| compound | space group | case | functional | theoretical band gap [eV] | experimental value |
|---|---|---|---|---|---|
| arsenic trioxide | C2, No. 5 | - | BEEF-vdW | 3.67 | As2O3 (monoclinic, P21/c): band gap = 4.0 eV |
| Ga1 In1 P1 Sb1 | P3m1, No. 156 | - | PBEsol | 0.00 | - |
| Br6 Cd1 Cs1 Y1 | P312, No. 149 | (11-20) face, slab thickness = 7.2 Å | SOGGA | 3.37 | - |
| Co1 Mn4 Pt1 | P2<sub>1</sub>/m, No. 11 | - | HSE06 | 0.00 | - |
| IrGeSe | - | (001) film, about 14 Å thick (on the ordered crystal's own axes), with S for the outermost Se | HSE06 | 0.00 | - |
| C1 In2 Ti4 | I4<sub>1</sub>/amd, No. 141 | (001) face, slab thickness = 12.7 Å | HSE06 | 0.00 | - |
| As1 Ga3 In1 P1 Sb2 | I2<sub>1</sub>2<sub>1</sub>2<sub>1</sub>, No. 24 | - | HSE06 | 0.63 | - |
| Bi1 Cl6 Co1 Rb1 | P312, No. 149 | (11-20) face, slab thickness = 6.7 Å | r2SCAN+rVV10 | 1.96 | - |